DFT results

compound  symmetry  functional  volume [A^3/atom]
orthorhombic ordered La2Se0.5S2.5  Immm  r²SCAN+rVV10  28.8
tetragonal LaZn2Ga2  I4/mmm  r2SCAN meta-GGA  19.5
rhombohedral Fe3V2Sb(PO4)6  R3  r²SCAN+U  12.3
tetragonal Zr2Ni2Cu2InAl  P-4m2  r2SCAN meta-GGA  15.1
monoclinic YIrF7  P21/c  r2SCAN meta-GGA  14.2
monoclinic Na2Pa2HfSe6  C2/m  r²SCAN+rVV10  26.3
orthorhombic Zr5Ga2Bi2  Cmce  r2SCAN meta-GGA  22.4
monoclinic PrSCl  P21/c  r²SCAN+rVV10  27.6